Computed values

Within r2SCAN meta-GGA, VCo2Ni (space group P4/mmm) is found to have a perceptual lightness L* of 86, an a* coordinate in CIELAB color space of 1, a CIE b* of 0.00 and a colour coordinate C* (CIELAB) of 1. Within r2SCAN+rVV10, the 237Np Mössbauer parameters of K3NpV2Se6 (space group C2/m) is found to have an isomeric shift of Np referred to NpAl2 of 3 mm/s. Within r2SCAN meta-GGA, LaMn4Ge6 (space group Cm) is found to have a spontaneous magnetization of 0.41 T and a spin polarization ratio at the Fermi level of -80 %. Within r2SCAN meta-GGA, NbRhIrZn (space group I-4m2) is found to have an average QTAIM charge of Nb of 1.52 e, an average QTAIM charge of Rh of -0.67 e, an average QTAIM charge of Ir of -1.17 e and an average QTAIM charge of Zn of 0.33 e. CaScRh4 (space group F-43m) was studied in r2SCAN meta-GGA, where its ratio of absorption cross-section to particle volume for a small sphere suspended in water at wavelengths of 400 to 700 nm equals 12 μm²/μm³ and its ratio of absorption cross-section to particle volume for a small sphere suspended in water at wavelengths of 700 to 1350 nm equals 2.6 μm²/μm³. Within HSE06 hybrid DFT, BaPuF6 (space group Fm-3m) is found to have a calculated energy band gap of 4.10 eV. Within r2SCAN meta-GGA, Ti5CoSn3 (space group P6_3/mcm) is found to have an electron occupation of the 5p subshell per tin atom of 3.2 and an occupied Sn 5p band centre relative to E_F of -2.95 eV. Within r2SCAN+U shifted to the HSE06 gap, RbUGeO5 (space group C2/c) is found to have a n (λ = 589 nm, E at 15° to a) of 1.84, an index of refraction for b-polarized light (589 nm) of 1.87 and a refractive index (589 nm, 11° from c) of 1.91. Within r2SCAN meta-GGA, NaZn4Sb3 (space group P6_3/mmc) is found to have a Zn 3d partial density of states at the Fermi level per eV per Zn atom of 0.002, a Sb 5s partial density of states at the Fermi level per eV per Sb atom of 0.004 and a Sb 5p partial density of states at the Fermi level per eV per Sb atom of 0.084. Within r2SCAN meta-GGA, Al4C2SeS (space group I-4) is found to have a principal EFG component V_zz at the Al site of -6.63 ×10²¹ V/m², an EFG asymmetry parameter η at the Al site of 0.48, an unsigned quadrupole coupling constant (QCC) of Al of 23.5 MHz, a highest ν_NQR(Al) of 6.77 MHz, a principal EFG component V_zz at the Se site of -4.37 ×10²¹ V/m² and an EFG asymmetry parameter η at the Se site of 0.00. Th6Mn23-type Hf6Co23 was studied in r2SCAN meta-GGA, where its heat of formation equals -0.21 eV per atom. Within r2SCAN+rVV10 shifted to the HSE06 gap, HfZrSe4 (space group C2/m) is found to have a refractive index at 589 nm normal to the bc plane of 3.35, an index of refraction for b-polarized light (589 nm) of 4.68 and an index of refraction along c at a wavelength of 589 nm of 4.73.